Computed values

Task: estimate the optB86b-vdW result for a bilayer of GaSe-type Ga2SeTe (Se-Ga-Ga-Te from the bottom) on ZrSe2 midway between AbC AbbA and AbC BccB stacking (stacking written from the bottom layer up, anion sites capitalized, lattice mismatch fully accommodated by strain) (remark: not checked against measurements; rough, as the gap is nearly or fully closed).
Answer: electrostatic potential step (vacuum above minus below) 406.2 mV

Q: What does HSE06-D3(BJ) on r2SCAN+rVV10 geometries give for a bilayer of BiTeCl (Te-Bi-Cl from the bottom) midway between AbC AbC and AbC BcA stacking (site letters run upward through the stack, cations lowercase and anions uppercase) (remark: not checked against measurements)?
A: The electrostatic potential step (vacuum above minus below) is -2072.1 mV.

Q: What does optB86b-vdW give for a bilayer of ZrSSe (Se-Zr-S from the bottom) on GaSe midway between AbbA BcA and AbbA CaB stacking (stacking written from the bottom layer up, anion sites capitalized, lattice mismatch fully accommodated by strain) (remark: not checked against measurements)?
A: The electrostatic potential step (vacuum above minus below) is -35.3 mV.

Q: What does rev-vdW-DF2 give for a bilayer of GaSe-type In2SSe (S-In-In-Se from the bottom) on InSe midway between AbbA BaaB and AbbA CbbC stacking (stacking written from the bottom layer up, anion sites capitalized, lattice mismatch fully accommodated by strain) (remark: not checked against measurements)?
A: The electrostatic potential step (vacuum above minus below) is 174.2 mV.

Task: estimate the HSE06-D3(BJ) on r2SCAN+rVV10 geometries result for a bilayer of ZrSSe (Se-Zr-S from the bottom) on PtSe2 midway between AbC AcB and AbC BaC stacking (sites lettered from the bottom, anions in capitals, strained to a common lattice) (remark: not checked against measurements).
Answer: electrostatic potential step (vacuum above minus below) 63.3 mV

Q: What does optB86b-vdW give for a HfSSe (Se-Hf-S from the bottom) on ZrS<sub>2</sub> bilayer in AbC AbC stacking (stacking written from the bottom layer up, anion sites capitalized, lattice mismatch fully accommodated by strain) (remark: not checked against measurements)?
A: The electrostatic potential step (vacuum above minus below) is 45.5 mV, the interlayer shear mode of rigid layers is 19.2 cm-1 and the interlayer breathing mode of rigid layers is 35.9 cm-1.

Task: estimate the HSE06-D3(BJ) on r2SCAN+rVV10 geometries result for a parallel bilayer of GaSe-type InS on SnSe2 in AbC CaaC stacking (stacking written from the bottom layer up, anion sites capitalized, lattice mismatch fully accommodated by strain) (remark: not checked against measurements).
Answer: electrostatic potential step (vacuum above minus below) 12.0 mV

Q: What does HSE06-D3(BJ) on r2SCAN+rVV10 geometries give for a bilayer of GaSe-type Ga2SeTe (Se-Ga-Ga-Te from the bottom) in AbbA AbbA stacking (site letters run upward through the stack, cations lowercase and anions uppercase) (remark: not checked against measurements)?
A: The electrostatic potential step (vacuum above minus below) is 691.7 mV.